Calculated properties

compound; symmetry; case; theory; remark; result
Be₂AlVO₆; P-1, no. 2; temperature: 300, grain: 20, mass of: Be, mass: 24.3; Boltzmann equation in the hybrid HSE06, with Be's mass set to 24.3; -; "average κ_L at room temperature (HSE06 BTE, one element's mass modified) 11.91 W m-1 K-1; lattice thermal conductivity along the most conductive direction at room temperature from the Boltzmann transport equation (HSE06, atomic mass of one element changed) 14.37 W m-1 K-1; HSE06 Boltzmann-transport lattice thermal conductivity κ_l along the poorest-conducting direction at room temperature after mass substitution on one element 9.11 W m-1 K-1; phonon thermal conductivity anisotropy (highest/lowest direction) at room temperature from the Boltzmann equation in HSE06, with mass substitution on one element 1.58; HSE06-BTE mean phonon thermal conductivity κ_ph at room temperature with no isotope disorder and the mass of one element substituted 11.91 W m-1 K-1; mean frequency-normalised phonon broadening at room temperature from HSE06 Boltzmann transport with one element's atomic mass artificially changed 1.59 %"
Rb2Si4O9; P-1; temperature: 300, mass of: Rb, mass: 223.0; Boltzmann equation in the hybrid HSE06, with Rb's mass set to 223; -; "average κ_L at room temperature (HSE06 BTE, one element's mass modified) 1.31 W m-1 K-1; lattice thermal conductivity along the most conductive direction at room temperature from the Boltzmann transport equation (HSE06, atomic mass of one element changed) 2.14 W m-1 K-1; HSE06 Boltzmann-transport lattice thermal conductivity κ_l along the poorest-conducting direction at room temperature after mass substitution on one element 0.51 W m-1 K-1; phonon thermal conductivity anisotropy (highest/lowest direction) at room temperature from the Boltzmann equation in HSE06, with mass substitution on one element 4.22; HSE06-BTE mean phonon thermal conductivity κ_ph at room temperature with no isotope disorder and the mass of one element substituted 1.32 W m-1 K-1; mean frequency-normalised phonon broadening at room temperature from HSE06 Boltzmann transport with one element's atomic mass artificially changed 6.49 %"
Li2NiGeO4; C2/m; temperature: 300, mass of: Li, mass: 63.5; Boltzmann equation in the hybrid HSE06, with Li's mass set to 63.5; without scattering by spins; "average κ_L at room temperature (HSE06 BTE, one element's mass modified) 5.30 W m-1 K-1; lattice thermal conductivity along the most conductive direction at room temperature from the Boltzmann transport equation (HSE06, atomic mass of one element changed) 7.49 W m-1 K-1; HSE06 Boltzmann-transport lattice thermal conductivity κ_l along the poorest-conducting direction at room temperature after mass substitution on one element 2.53 W m-1 K-1; phonon thermal conductivity anisotropy (highest/lowest direction) at room temperature from the Boltzmann equation in HSE06, with mass substitution on one element 2.96; HSE06-BTE mean phonon thermal conductivity κ_ph at room temperature with no isotope disorder and the mass of one element substituted 5.45 W m-1 K-1; a-axis lattice thermal conductivity at room temperature (BTE, HSE06, atomic mass of one element modified) 2.59 W m-1 K-1"
calcite-type GaBO3; R-3c; temperature: 300, mass of: Ga, mass: 27.0; Boltzmann equation in the hybrid HSE06, with Ga's mass set to 27; -; "average κ_L at room temperature (HSE06 BTE, one element's mass modified) 25.90 W m-1 K-1; lattice thermal conductivity along the most conductive direction at room temperature from the Boltzmann transport equation (HSE06, atomic mass of one element changed) 26.20 W m-1 K-1; HSE06 Boltzmann-transport lattice thermal conductivity κ_l along the poorest-conducting direction at room temperature after mass substitution on one element 25.76 W m-1 K-1; phonon thermal conductivity anisotropy (highest/lowest direction) at room temperature from the Boltzmann equation in HSE06, with mass substitution on one element 1.02; HSE06-BTE mean phonon thermal conductivity κ_ph at room temperature with no isotope disorder and the mass of one element substituted 26.35 W m-1 K-1; mean frequency-normalised phonon broadening at room temperature from HSE06 Boltzmann transport with one element's atomic mass artificially changed 0.83 %"
FePt₂TaO₈; Immm, no. 71; temperature: 300, mass of: Ta, mass: 121.8; Boltzmann equation in the hybrid HSE06, with Ta's mass set to 121.8; without scattering by spins, k-mesh untested; "average κ_L at room temperature (HSE06 BTE, one element's mass modified) 28.54 W m-1 K-1; lattice thermal conductivity along the most conductive direction at room temperature from the Boltzmann transport equation (HSE06, atomic mass of one element changed) 40.86 W m-1 K-1; HSE06 Boltzmann-transport lattice thermal conductivity κ_l along the poorest-conducting direction at room temperature after mass substitution on one element 22.23 W m-1 K-1; phonon thermal conductivity anisotropy (highest/lowest direction) at room temperature from the Boltzmann equation in HSE06, with mass substitution on one element 1.84; HSE06-BTE mean phonon thermal conductivity κ_ph at room temperature with no isotope disorder and the mass of one element substituted 28.67 W m-1 K-1; a-axis lattice thermal conductivity at room temperature (BTE, HSE06, atomic mass of one element modified) 22.23 W m-1 K-1"
BeGaB; F-43m, no. 216; temperature: 300, mass of: Be, mass: 1.0; Boltzmann equation in the hybrid HSE06, with Be's mass set to 1; -; "average κ_L at room temperature (HSE06 BTE, one element's mass modified) 56.43 W m-1 K-1; lattice thermal conductivity along the most conductive direction at room temperature from the Boltzmann transport equation (HSE06, atomic mass of one element changed) 56.43 W m-1 K-1; HSE06 Boltzmann-transport lattice thermal conductivity κ_l along the poorest-conducting direction at room temperature after mass substitution on one element 56.43 W m-1 K-1; phonon thermal conductivity anisotropy (highest/lowest direction) at room temperature from the Boltzmann equation in HSE06, with mass substitution on one element 1.00; HSE06-BTE mean phonon thermal conductivity κ_ph at room temperature with no isotope disorder and the mass of one element substituted 78.59 W m-1 K-1; mean frequency-normalised phonon broadening at room temperature from HSE06 Boltzmann transport with one element's atomic mass artificially changed 0.90 %"
magnesium scandium sulfide thiospinel; -; temperature: 300, mass of: Mg, mass: 112.4; Boltzmann equation in the hybrid HSE06, with Mg's mass set to 112.4; -; "average κ_L at room temperature (HSE06 BTE, one element's mass modified) 9.08 W m-1 K-1; lattice thermal conductivity along the most conductive direction at room temperature from the Boltzmann transport equation (HSE06, atomic mass of one element changed) 9.08 W m-1 K-1; HSE06 Boltzmann-transport lattice thermal conductivity κ_l along the poorest-conducting direction at room temperature after mass substitution on one element 9.08 W m-1 K-1; phonon thermal conductivity anisotropy (highest/lowest direction) at room temperature from the Boltzmann equation in HSE06, with mass substitution on one element 1.00; HSE06-BTE mean phonon thermal conductivity κ_ph at room temperature with no isotope disorder and the mass of one element substituted 9.29 W m-1 K-1; mean frequency-normalised phonon broadening at room temperature from HSE06 Boltzmann transport with one element's atomic mass artificially changed 1.27 %"
CuPdO₂; Pmna, no. 53; temperature: 300, mass of: Pd, mass: 63.5; Boltzmann equation in the hybrid HSE06, with Pd's mass set to 63.5; without scattering by spins; "average κ_L at room temperature (HSE06 BTE, one element's mass modified) 66.09 W m-1 K-1; lattice thermal conductivity along the most conductive direction at room temperature from the Boltzmann transport equation (HSE06, atomic mass of one element changed) 69.85 W m-1 K-1; HSE06 Boltzmann-transport lattice thermal conductivity κ_l along the poorest-conducting direction at room temperature after mass substitution on one element 60.20 W m-1 K-1; phonon thermal conductivity anisotropy (highest/lowest direction) at room temperature from the Boltzmann equation in HSE06, with mass substitution on one element 1.16; HSE06-BTE mean phonon thermal conductivity κ_ph at room temperature with no isotope disorder and the mass of one element substituted 69.12 W m-1 K-1; a-axis lattice thermal conductivity at room temperature (BTE, HSE06, atomic mass of one element modified) 60.20 W m-1 K-1"
YN; P63/mmc; temperature: 300, mass of: N, mass: 28.0; Boltzmann equation in the hybrid HSE06, with N's mass set to 28; -; "average κ_L at room temperature (HSE06 BTE, one element's mass modified) 38.42 W m-1 K-1; lattice thermal conductivity along the most conductive direction at room temperature from the Boltzmann transport equation (HSE06, atomic mass of one element changed) 61.10 W m-1 K-1; HSE06 Boltzmann-transport lattice thermal conductivity κ_l along the poorest-conducting direction at room temperature after mass substitution on one element 27.08 W m-1 K-1; phonon thermal conductivity anisotropy (highest/lowest direction) at room temperature from the Boltzmann equation in HSE06, with mass substitution on one element 2.26; HSE06-BTE mean phonon thermal conductivity κ_ph at room temperature with no isotope disorder and the mass of one element substituted 38.43 W m-1 K-1; mean frequency-normalised phonon broadening at room temperature from HSE06 Boltzmann transport with one element's atomic mass artificially changed 1.04 %"
BeB4S7; C2; temperature: 300, mass of: Be, mass: 87.6; Boltzmann equation in the hybrid HSE06, with Be's mass set to 87.6; -; "average κ_L at room temperature (HSE06 BTE, one element's mass modified) 25.34 W m-1 K-1; lattice thermal conductivity along the most conductive direction at room temperature from the Boltzmann transport equation (HSE06, atomic mass of one element changed) 26.87 W m-1 K-1; HSE06 Boltzmann-transport lattice thermal conductivity κ_l along the poorest-conducting direction at room temperature after mass substitution on one element 24.55 W m-1 K-1; phonon thermal conductivity anisotropy (highest/lowest direction) at room temperature from the Boltzmann equation in HSE06, with mass substitution on one element 1.09; HSE06-BTE mean phonon thermal conductivity κ_ph at room temperature with no isotope disorder and the mass of one element substituted 25.78 W m-1 K-1; mean frequency-normalised phonon broadening at room temperature from HSE06 Boltzmann transport with one element's atomic mass artificially changed 0.48 %"
SrHgHfZrO₆; Pc, no. 7; temperature: 300, mass of: Hg, mass: 260.0; Boltzmann equation in the hybrid HSE06, with Hg's mass set to 260; -; "average κ_L at room temperature (HSE06 BTE, one element's mass modified) 1.96 W m-1 K-1; lattice thermal conductivity along the most conductive direction at room temperature from the Boltzmann transport equation (HSE06, atomic mass of one element changed) 2.07 W m-1 K-1; HSE06 Boltzmann-transport lattice thermal conductivity κ_l along the poorest-conducting direction at room temperature after mass substitution on one element 1.75 W m-1 K-1; phonon thermal conductivity anisotropy (highest/lowest direction) at room temperature from the Boltzmann equation in HSE06, with mass substitution on one element 1.18; HSE06-BTE mean phonon thermal conductivity κ_ph at room temperature with no isotope disorder and the mass of one element substituted 1.96 W m-1 K-1; mean frequency-normalised phonon broadening at room temperature from HSE06 Boltzmann transport with one element's atomic mass artificially changed 3.27 %"
Zn₂Ge₅N₈; Pmn2₁, no. 31; temperature: 300, mass of: Zn, mass: 9.0; Boltzmann equation in the hybrid HSE06, with Zn's mass set to 9; -; "average κ_L at room temperature (HSE06 BTE, one element's mass modified) 73.54 W m-1 K-1; lattice thermal conductivity along the most conductive direction at room temperature from the Boltzmann transport equation (HSE06, atomic mass of one element changed) 91.80 W m-1 K-1; HSE06 Boltzmann-transport lattice thermal conductivity κ_l along the poorest-conducting direction at room temperature after mass substitution on one element 49.47 W m-1 K-1; phonon thermal conductivity anisotropy (highest/lowest direction) at room temperature from the Boltzmann equation in HSE06, with mass substitution on one element 1.86; HSE06-BTE mean phonon thermal conductivity κ_ph at room temperature with no isotope disorder and the mass of one element substituted 85.30 W m-1 K-1; mean frequency-normalised phonon broadening at room temperature from HSE06 Boltzmann transport with one element's atomic mass artificially changed 0.24 %"
Ba2CuTeO6; Cmc21; temperature: 300, mass of: Te, mass: 183.8; Boltzmann equation in the hybrid HSE06, with Te's mass set to 183.8; without scattering by spins; "average κ_L at room temperature (HSE06 BTE, one element's mass modified) 1.87 W m-1 K-1; lattice thermal conductivity along the most conductive direction at room temperature from the Boltzmann transport equation (HSE06, atomic mass of one element changed) 2.31 W m-1 K-1; HSE06 Boltzmann-transport lattice thermal conductivity κ_l along the poorest-conducting direction at room temperature after mass substitution on one element 1.50 W m-1 K-1; phonon thermal conductivity anisotropy (highest/lowest direction) at room temperature from the Boltzmann equation in HSE06, with mass substitution on one element 1.55; HSE06-BTE mean phonon thermal conductivity κ_ph at room temperature with no isotope disorder and the mass of one element substituted 1.88 W m-1 K-1; a-axis lattice thermal conductivity at room temperature (BTE, HSE06, atomic mass of one element modified) 2.31 W m-1 K-1"
ZnTe; F-43m; temperature: 300, mass of: Zn, mass: 20.0; Boltzmann equation in the hybrid HSE06, with Zn's mass set to 20; -; "average κ_L at room temperature (HSE06 BTE, one element's mass modified) 32.74 W m-1 K-1; lattice thermal conductivity along the most conductive direction at room temperature from the Boltzmann transport equation (HSE06, atomic mass of one element changed) 32.74 W m-1 K-1; HSE06 Boltzmann-transport lattice thermal conductivity κ_l along the poorest-conducting direction at room temperature after mass substitution on one element 32.74 W m-1 K-1; phonon thermal conductivity anisotropy (highest/lowest direction) at room temperature from the Boltzmann equation in HSE06, with mass substitution on one element 1.00; HSE06-BTE mean phonon thermal conductivity κ_ph at room temperature with no isotope disorder and the mass of one element substituted 36.39 W m-1 K-1; mean frequency-normalised phonon broadening at room temperature from HSE06 Boltzmann transport with one element's atomic mass artificially changed 0.75 %"